Simulation summary

compound	space group	functional	remark	result
ScPt5As	P4/mmm	HSE06	doubtful: it includes the strain energy of another functional's geometry	formation energy -1.0 eV atom⁻¹
MgAl2SnO6	P-3m1, No. 164	r2SCAN+D3(BJ)	-	GH 64.93 GPa; E_VRH 158.6 GPa; elastic constant C11 328.1 GPa; elastic constant C12 110.4 GPa; elastic constant C13 49.36 GPa